{"compound": "orthorhombic Ca1 Cu3 Zn2", "space_group": "Cmmm", "method": "revPBE", "near-Fermi-level density of states (DOS, window half-width ≈ 0.4 eV) [states/eV per atom]": 0.435}
{"compound": "rock-salt hafnium(III) nitride", "space_group": "Fm-3m", "system": "neutral interstitial hydrogen atom (H_i), supercell of 32 atoms", "method": "LAK", "near-Fermi-level density of states (DOS, window half-width ≈ 0.4 eV) [states/eV per atom]": 0.270}